| crystal | space group | case | functional | remark | result |
|---|---|---|---|---|---|
| orthorhombic perovskite barium plumbate | - | +0.8% biaxial strain parallel to (001) | PBE | - | longest distance from O to its first shell of neighbours 2.229 Å; strain normal to the (001) plane -0.561 % |
| AsClCuGa | - | sheet, same cell size and shape as CuScAsCl | LDA | - | mean distance to the nearest neighbour 2.351 Å; height between the outermost atoms 3.722 Å; mean distance from the Ga site to its 7 nearest neighbours 2.610 Å |
| ordered Hf$_{0.5}$Ti$_{0.5}$Ge | #51 | - | MACE-MPA-0 (machine-learned potential) | - | bulk modulus 129 GPa |
| CuLuSn | #186 | - | MS2 | doubtful: it includes the strain energy of another functional's geometry | formation energy -0.62 eV per atom |